Computed values

Calculations on Co₂Pt₃NiCuAu (space group No. 2) with PBEsol yield a D(E) averaged from about 0.4 eV below to about 0.4 eV above EF of 0.937 states/eV per atom, a spin polarization P close to the Fermi level of -51.90 %, a largest single-site spin moment (m_max) of 1.916 μ_B and a ΔE_mix vs. C2/m Co₂Pt₃NiCu₂ and C2/m Co₂Pt₃NiAu₂ of -1.159 meV atom⁻¹.

With optB88-vdW, we obtain for V_Zr⁰ (next to 1 Hf, 12 Zn and 3 Zr) in HfZr₃Zn₈ (space group No. 156) (periodic cell with 36 atoms) a D(E) averaged from about 0.4 eV below to about 0.4 eV above EF of 0.860 states/eV per atom.